DFT results

A surface Zr atom (bonded to 6 O, and to F of the adsorbate; 0.9 Å below the adsorbate-free surface's top heavy atom; one of 2 alike) beside intact adsorbed octafluorocyclobutane on pristine monoclinic ZrO2(-111) (surface coverage 0.75 nm⁻²) was studied in HSE06 ΔSCF on r2SCAN+rVV10 geometries (remark: its lab check passed, but had no case like this; less sure for a transition metal in a compound), where its ΔE_B(Zr 3d5/2) relative to the substrate line equals -0.04 eV.